K3Mo2O7Br (P63/mmc); r²SCAN; shear modulus: 13.2 GPa; Young's modulus: 34.5 GPa; Poisson ratio: 0.30; density: 3.42 g/cm³; hydrostatic bulk modulus: 27.6 GPa; universal anisotropy index: 0.93
monoclinic BPN3H9 (P21/c); r2SCAN+rVV10; shear modulus: 6.1 GPa; Young's modulus: 15.6 GPa; Poisson ratio: 0.27; density: 1.26 g/cm³; hydrostatic bulk modulus: 11.2 GPa; universal anisotropy index: 2.0 [experiment: density = 1.13 g/cm³ (single crystal, X-ray density, X-ray diffraction)]
C10H9NO4 (P-1); r2SCAN+rVV10; shear modulus: 6.5 GPa; Young's modulus: 17.1 GPa; Poisson ratio: 0.32; density: 1.57 g/cm³; hydrostatic bulk modulus: 13.4 GPa; universal anisotropy index: 7.9
tetragonal YRu4Ge6 (I-42m); r²SCAN; shear modulus: 76.7 GPa; Young's modulus: 198 GPa; Poisson ratio: 0.29; density: 8.08 g/cm³; hydrostatic bulk modulus: 159 GPa; universal anisotropy index: 0.05
VPt2Zn (P4/mmm); r²SCAN; shear modulus: 101 GPa; Young's modulus: 260 GPa; Poisson ratio: 0.29; density: 14.7 g/cm³; hydrostatic bulk modulus: 205 GPa; universal anisotropy index: 0.38
orthorhombic VW2Si6 (C222); r²SCAN; shear modulus: 174 GPa; Young's modulus: 413 GPa; Poisson ratio: 0.19; density: 8.28 g/cm³; hydrostatic bulk modulus: 220 GPa; universal anisotropy index: 0.02
Cs3TaS4 (Pnma); r2SCAN+rVV10; shear modulus: 6.8 GPa; Young's modulus: 18.3 GPa; Poisson ratio: 0.34; density: 4.16 g/cm³; hydrostatic bulk modulus: 18.8 GPa; universal anisotropy index: 0.26
Y3PtIn5 (P-62m); r²SCAN; shear modulus: 48.9 GPa; Young's modulus: 121 GPa; Poisson ratio: 0.24; density: 7.95 g/cm³; hydrostatic bulk modulus: 78.3 GPa; universal anisotropy index: 0.25
monoclinic BaRh(PO4)2 (C2/m); r²SCAN; shear modulus: 41.0 GPa; Young's modulus: 104 GPa; Poisson ratio: 0.26; density: 4.40 g/cm³; hydrostatic bulk modulus: 63.4 GPa; universal anisotropy index: 0.78
Ca3Ru4Ge4 (I-43m); r²SCAN; shear modulus: 46.5 GPa; Young's modulus: 123 GPa; Poisson ratio: 0.32; density: 6.27 g/cm³; hydrostatic bulk modulus: 117 GPa; universal anisotropy index: 0.09
orthorhombic Mg3Zn4Ga4 (Immm); r²SCAN; shear modulus: 21.9 GPa; Young's modulus: 58.8 GPa; Poisson ratio: 0.34; density: 5.35 g/cm³; hydrostatic bulk modulus: 57.2 GPa; universal anisotropy index: 2.1
orthorhombic Y3Zn9Si2 (Immm); r²SCAN; shear modulus: 58.3 GPa; Young's modulus: 143 GPa; Poisson ratio: 0.23; density: 6.24 g/cm³; hydrostatic bulk modulus: 87.5 GPa; universal anisotropy index: 0.15